Simulation summary

Crystal  Symmetry  Case  Functional  ΔH_sol(N on C site) [eV]  Solution energy of N on the C site at saturation [eV]  N_C defect relaxation volume ΔV_rel [Å3]
hexagonal V3SiC2  No. 194  dilute N dopant  r2SCAN  -1.26  0.77  2.4
Ti2SiC MAX phase  -  dilute N dopant  r2SCAN  -2.87  0.13  -2.1